Calculated properties

We ran LDA on Gd-substituted AlN in the layered hexagonal phase, kept flat, with Gd at 8.33% cation-site occupancy (wz (0001) in-plane lattice, ε∥ = +1%, 1 SQS, Al44Gd4N48) (remark: not checked against measurements) and found that its cell parameter a is 3.183 Å and its unit-cell edge c is 4.434 Å.

We ran HSE06 on Al-for-Si substitution in the W(110)/a-SiO2/W(110) stack (excess O: 1.8 nm⁻²) (4-fold O-coordinated site in a-SiO2, 3.0 Å from the electrode's outermost plane at interface 1, 8.8×10¹³ cm⁻²) (remark: one site in one model; includes another atom's leaving its site; includes a wider rearrangement of the stack; a hybrid's energy for a metal is a doubtful reference; not checked against measurements) and found that its formation energy at the electrode's Fermi level (against fcc Al and Si) is -2.07 eV.